First-principles data

formula  case  method  remark  eigenvalue of A(²⁹Si) closest to zero [MHz]  middle principal silicon-29 HFC value by magnitude [MHz]  largest-magnitude principal value of the ²⁹Si hyperfine tensor [MHz]
Si-I  Zn-Ni pair (Zn_{Si}–Ni_{i}), charge -1, spin 1/2, about Cs symmetry, nucleus: Si with 1 Ni at 2.30 Å and 4 Si at 2.35 to 2.45 Å, 2.3 Å from the atom with the most spin  DFT-HSE06  the isotropic part lacks core polarization  -1.77  -2.06  -30.1
4H-SiC  C-C pair (CSi–CSi), 4H polytype, charge +1, spin 1/2, on the quasi-cubic site of Si and the quasi-cubic site of Si, about C1 symmetry, nucleus: Si with 4 C at 1.88 to 1.92 Å, 4.29 Å from the atom with the most spin  DFT-HSE06  the isotropic part lacks core polarization  -16.3  -16.6  -24.7
hafnon (HfSiO4)  P-Y pair (PSi–YHf), charge -1, spin 1/2, about C1 symmetry, nucleus: Si with 4 O at 1.62 to 1.63 Å, 5.47 Å from the atom with the most spin  DFT-HSE06  this charge is never the stable one; the isotropic part lacks core polarization  -1.60  -1.70  -2.33